Compound; Case; Functional; Remark; Dissociation energy at 0 K [eV]
anion dissociation (SnH3Br⁻ → SnH2Br + H⁻, gas phase); -; ωB97M-V//ωB97X-D3(BJ); not checked against measurements; 3.07
anion dissociation (CF2ClI⁻ → CF2Cl + I⁻, gas phase); -; ωB97M-V//ωB97X-D3(BJ); not checked against measurements; 0.52
gas-phase dissociation Hguan⁺ → guan⁺ (rearranged) + H; parent molecule: N,N'-diisopropyl-N'',N''-dimethylguanidine, guan: the neutral radical of the N,N'-diisopropyl-2-dimethylamidoguanidinato ligand; ωB97M-V//ωB97X-D3(BJ); not checked against measurements; 2.42
the gas-phase dissociation GaH3(NMe3)⁺ → GaH3 + NMe3⁺; -; ωB97M-V//ωB97X-D3(BJ); not checked against measurements; 0.06
reaction TiI3⁺(g) → TiI2(g) + I⁺(g); -; ωB97M-V//ωB97X-D3(BJ); "not checked against measurements; includes a large, rough spin-orbit shift; unsure, as CCSD(T) disagrees"; 4.31
the gas-phase dissociation TiHF2⁻ → TiF2⁻ + H; -; ωB97M-V//ωB97X-D3(BJ); not checked against measurements; 2.85
the gas-phase dissociation PdH⁺ → Pd⁺ + H; -; ωB97M-V//ωB97X-D3(BJ); "not checked against measurements; includes a large, rough spin-orbit shift"; 1.88
TaF3Cl2⁻(g) → TaF3Cl⁻(g) + Cl(g); -; ωB97M-V//ωB97X-D3(BJ); not checked against measurements; 4.17